Calculated properties

clean GaN(10-10) surface, C atom (in C2H6N; bonded to 3 H and N; one of 2 alike) of the adsorbed product of the step SiMe3(NMe2) → SiMe3* + NMe2*, adsorbed at a surface density of 1.01 × 10¹⁴ per cm² by PBEsol ΔSCF on r²SCAN+rVV10 geometries (remark: not checked against measurements; the product may have lower forms) => ΔEB(C 1s) relative to C bound to one N and 3 H in gaseous (CH3)3SiN(CH3)2 -1.28 eV
bare TiN(100), reaction GaCl3 → GaCl2* + Cl*, 1.16 nm² cell by RPBE//r²SCAN+rVV10 (remark: not checked against measurements; other bonds change too) => adsorbed-product state energy with respect to the isolated reactants -1.98 eV
amorphous In-Zn oxide (In:Zn = 5:1), In atom (bonded to 6 O; 3.69 Å from the defect) at interstitial H (charge -1; as H on metal; nearest metals In at 2.0 Å, In at 2.0 Å, In at 2.7 Å, In at 3.1 Å and In at 3.2 Å) by LAK on r²SCAN geometries (remark: such values missed their lab check, which had only other elements; a learned potential made the glass; usually not the lowest form at this charge; includes a lasting rearrangement of the glass; the sign means little, as η is near 1) => nuclear quadrupole interaction constant C_Q(¹¹⁵In) -119 MHz
surface-fluorinated α-Al2O3(0001), 10.2 F nm⁻², reaction AlCl3* → Al vacancy + AlCl3(g) at a top Al atom (originally bonded to 3 F and 3 O), 1.37 nm² cell of a rebuilt version of the surface by rev-vdW-DF2//r²SCAN+rVV10 (remark: not checked against measurements; a state may be metastable; the starting site has a lower form; the surface has many rebuilt forms, and lower ones may exist) => desorption energy of the volatile etch product 3.80 eV